{"formula": "amorphous Si68Mg32 oxynitride with 40% N", "xc": "DFT-r2SCAN", "remark": "a learned potential made the glass", "static dielectric constant": 7.927}
{"formula": "amorphous Sb30Te38Se32", "xc": "r2SCAN with HSE06's shift", "remark": "a learned potential made the glass; this method failed a lab check: Tauc gap, between like materials", "calculated Tauc band gap [eV]": 0.855}
{"formula": "amorphous Sb18Ge5S58Te19", "xc": "r2SCAN+rVV10", "remark": "a learned potential made the glass", "mass density (ρ) [g/cm^3]": 3.95}
{"formula": "a-LaO (atomic ratio La:O = 40:60)", "case": "Ca(i)", "xc": "DFT-HSE06", "remark": "this method missed its lab check; a learned potential made the glass; only 2 of 4 sites gave a value", "SD of vertical charge transition level from E_VBM across defect sites (q: +1 → +2) [eV]": 0.30}
{"formula": "amorphous indium gallium aluminum oxide (In0.57Ga0.33Al0.1O1.5)", "xc": "r2SCAN+rVV10", "remark": "a learned potential made the glass", "constant-volume specific heat (harmonic approximation, 500 K) [J g⁻¹ K⁻¹]": 0.485, "constant-volume specific heat (harmonic approximation, 600 K) [J g⁻¹ K⁻¹]": 0.500}
{"formula": "amorphous silicon aluminum hafnium oxide (Al/(Si+Al+Hf) = 0.29, Hf/(Si+Al+Hf) = 0.21)", "xc": "r2SCAN+rVV10", "remark": "a learned potential made the glass; this method failed its lab check; its conductivities tend to be low", "Allen–Feldman thermal conductivity κAF at 300 K [W/m·K]": 0.747, "thermal diffusivity at 300 K [mm²/s]": 0.366}
{"formula": "amorphous Ge27Se45Te28", "xc": "r2SCAN+rVV10", "remark": "a learned potential made the glass", "constant-volume specific heat (harmonic approximation, 100 K) [J g⁻¹ K⁻¹]": 0.196, "constant-volume specific heat (harmonic approximation, 150 K) [J g⁻¹ K⁻¹]": 0.230, "constant-volume specific heat (harmonic approximation, 200 K) [J g⁻¹ K⁻¹]": 0.247, "constant-volume specific heat (harmonic approximation, 250 K) [J g⁻¹ K⁻¹]": 0.256, "constant-volume specific heat (harmonic approximation, 300 K) [J g⁻¹ K⁻¹]": 0.261, "constant-volume specific heat (harmonic approximation, 400 K) [J g⁻¹ K⁻¹]": 0.267}
{"formula": "a-HfO (atomic ratio Hf:O = 33.3:66.7)", "case": "Au(i), averaged over sites", "xc": "DFT-HSE06", "remark": "this method failed its lab check; a learned potential made the glass", "Hubbard correlation energy U_eff of the center with charge +2 [eV]": -0.48, "Hubbard correlation energy U_eff of the center with charge +1 [eV]": 2.60, "Hubbard correlation energy U_eff of the center with charge 0 [eV]": -0.85}